First-principles data

## the gas-phase ligand exchange Pt(CH3)2(cod) + Si2H6 → PtH(CH3)(cod) + CH3SiH2SiH3, cod: 1,5-cyclooctadiene
ωB97X-D3(BJ) results
change in entropy from reactants to products at 298 K and 1 bar: 27.0 J/(mol K)
ΣZPE(products) − ΣZPE(reactants): 1.6 kJ mol⁻¹